First-principles data

Q: What does rev-vdW-DF2//r2SCAN+rVV10 give for the etch step (*N)SiF3 + HF(g) → *NH + SiF4(g) (HF breaking the last Si-N back bond; once the site has reacted with 2 HF; the site also has a dative bond to *NH2) on NH2/NH-terminated β-Si3N4(10-10) (4.5 NH2/nm², 4.5 NH/nm²) (1.32 nm² cell) (remark: r2SCAN+rVV10 missed its lab check on barriers)?
A: The barrier height ΔE‡ above the adsorbed pre-reaction complex is 1.13 eV, the barrier height relative to the separated reactants is 0.33 eV and the reverse barrier from the adsorbed products is 1.66 eV.